1. In3BN4 (P3m1): DFT-LDA (remark: doubtful: the gap is so narrow that the bands may be inverted) hole effective mass (harmonic mean over directions) 0.145 mₑ